NaBe2GaCl6 (C2/c); DFT (r2SCAN); calculated VBM–CBM gap 4.64 eV
Cs2FeBr4 (P-1); r2SCAN+U+rVV10; calculated VBM–CBM gap 2.90 eV
orthorhombic Sr2Si; GW (G0W0@r2SCAN); calculated VBM–CBM gap 0.93 eV
Fe2Sn13 (P-1); hybrid DFT (HSE06); calculated VBM–CBM gap 0.00 eV